First-principles data

DFT-HSE06 gives substitutional N on an O site near the amorphous Al2O3/amorphous InGa3Zn2O8 interface (at a depth of 1.8 Å in amorphous Al2O3 from interface 1, with 2 Al and 1 Ga nearest neighbors) (remark: one site in one model; shallow levels aren't counted; includes a wider rearrangement of the stack; a more oxidized form may be more stable) a stable charge state q at EF = EV (amorphous InGa3Zn2O8) of 3 e and a stable charge state with the Fermi level at the conduction band minimum of a-InGa3Zn2O8 of -1 e.
TASK gives substitutional N on an O site near the amorphous HfO2/amorphous InGa3Zn2O8 interface (mixed Ga/Hf/Zn coordination (1/1/1), 0.6 Å inside a-InGa3Zn2O8 from interface 1) (remark: one site in one model; shallow levels aren't counted; includes a wider rearrangement of the stack; a more oxidized form may be more stable) a stable charge state q at EF = EV (amorphous InGa3Zn2O8) of 5 e and a stable charge state with the Fermi level at the conduction band minimum of a-InGa3Zn2O8 of -1 e.